DFT results

crystal & case & method & density [g/cm³] & effective polar phonon frequency (perpendicular to c) [cm-1] & effective polar phonon frequency (along c) [cm-1] \\
\hline
wurtzite GaN:O with 12.5% anion-site substitution and 4.17% of cation sites vacant for charge compensation & stress-free, Ga46N42O6 cell & r²SCAN+rVV10 & 5.971 & 543 & 509 \\
Be-substituted wurtzite Zn$_{0.67}$Mg$_{0.33}$O (8.33% cation-site substitution) & stress-free, one quasi-random Zn28Mg16Be4O48 cell & r²SCAN+rVV10 & 4.657 & 450 & 422 \\